First-principles data

Compound & System & Functional & Remark & Result \\
\hline
anatase-type TiO2 doped with 2 Ti-site Y and 2 O-site Cl per 8 formula units & energetically most favorable arrangement found, stress-free cell (P-1) & r2SCAN+rVV10 & not checked against measurements; functionals give different forms of the anatase cell & mean distance between yttrium and its coordinating neighbours 2.270 Å; shortest Y bond length 2.178 Å; Y-site ECoN 5.1; greatest distance of any Y atom from its ideal site 0.54 Å; mean distance between titanium and its coordinating neighbours 1.919 Å; shortest Ti bond length 1.776 Å \\
perovskite SrHfO3 with 1 Y for Hf and 1 Ta for Hf in 8 formula units & lowest arrangement found, stress-free, space group P-1 & r2SCAN+rVV10 & not checked against measurements & mean distance between yttrium and its coordinating neighbours 2.204 Å; shortest Y bond length 2.186 Å; Y-site ECoN 6; greatest distance of any Y atom from its ideal site 0.00 Å; greatest distance of any O atom from its ideal site 0.54 Å \\
SrHfO3 (perovskite, 8 f.u.) with Y-for-Sr substitution (×2) and Sr vacancy (×1) & lowest in energy of the configurations tested, no applied stress, space group Pm & r2SCAN+rVV10 & not checked against measurements & mean distance between yttrium and its coordinating neighbours 2.440 Å; shortest Y bond length 2.294 Å; Y-site ECoN 7.8; greatest distance of any Y atom from its ideal site 0.39 Å; mean distance between strontium and its coordinating neighbours 2.619 Å; shortest Sr bond length 2.427 Å \\